Calculated properties

When Mn₂CoIr in I4̄m2 is calculated with r2SCAN meta-GGA, the spontaneous magnetization is 0.45 T and the spin polarisation at the Fermi level is -50 %.
When Mn2CrVSe6 in R3 is calculated with r2SCAN meta-GGA, the bulk modulus is 77 GPa.
We ran r2SCAN meta-GGA on K₃Nb₃O₆(BO₃)₂ in P31m and found that its bulk-to-shear modulus ratio is 2.55, its longitudinal sound velocity v_L is 7.07 km s⁻¹, its shear wave velocity is 3.59 km s⁻¹, its v_m is 4.02 km s⁻¹, its T_D is 506 K and its amorphous limit of the lattice thermal conductivity is 1.4 W m-1 K-1.
When Ta₃NbGa₂B₂ in P3m1 is calculated with r2SCAN meta-GGA, the real part of the relative permittivity at 633 nm is 6.0 and the imaginary part of the relative permittivity at 633 nm is 18.
We ran HSE06 hybrid DFT on NaPaI4 in C2/m and found that its calculated min. direct gap is 1.00 eV.
We ran r²SCAN shifted to the HSE06 gap on LiTl(BF₄)₂ in R3̄ and found that its refractive index for 589 nm light polarised normal to the c axis is 1.50 and its n_c(589 nm) is 1.49.
We ran r²SCAN+rVV10 on NaNpCl₄ in Imma and found that its shortest Np–Cl distance is 2.70 Å and its shortest Na–Cl distance is 2.73 Å.
When Y₄V₂Zn₃C₃ in C2/c is calculated with r2SCAN meta-GGA, the Y 4d projected DOS at the Fermi level (states/eV per Y atom) is 0.49, the V 3d projected DOS at the Fermi level (states/eV per V atom) is 0.95, the Zn 3d projected DOS at the Fermi level (states/eV per Zn atom) is 0.008 and the C 2p projected DOS at the Fermi level (states/eV per C atom) is 0.084.